Task: estimate the LDA on r2SCAN+rVV10 geometries result for a vacuum-separated HfO2 (001) slab containing 6 cation planes and constructed from the non-centrosymmetric orthorhombic structure (space group Pca2_1) (polar axis c, 1×2 cell, with 2 × (OH⁻ added on the positive face and H⁺ added on the negative face), doped with 1 La for Hf and 1 F for O per 52 Å² cell, dopants in the outermost cation layer at the polarization's negative face) (remark: the same calculation in r2SCAN+rVV10 missed its lab check).
Answer: segregation energy from the film's middle (negative if favorable) -1.780 eV per La

Task: estimate the one-shot HSE06 on r2SCAN+rVV10 orbitals and geometries result for a vacuum-separated Hf0.5Zr0.5O2 (001) slab containing 6 cation planes and constructed from the non-centrosymmetric orthorhombic structure (space group Pca2_1) (polar axis c, Hf and Zr in alternate planes, 1×2 cell, with 2 × (OH⁻ added on the positive face and H⁺ added on the negative face), doped with 1 La for Hf and 1 interstitial H per 53 Å² cell, dopants in the outermost cation layer at the polarization's negative face) (remark: the same calculation in r2SCAN+rVV10 missed its lab check; includes a lasting rearrangement of the host with the dopants in the middle).
Answer: segregation energy from the film's middle (negative if favorable) -2.211 eV per La